H_i near the amorphous SiO₂/amorphous InGaZnO₄ interface, model 2, 1.5 Å into the amorphous SiO2 from interface 1, bonded to 1 O at charge +1, bonded to 1 O at charge -1 by r²SCAN (remark: one site in one model; one charge is only metastable; includes a wider rearrangement of the stack; the H stays a proton, with its electrons on the stack's own atoms; the same calculation in HSE06 missed its lab check) -> ε(0/-1) − E_VBM, a-InGaZnO₄ 1.86 eV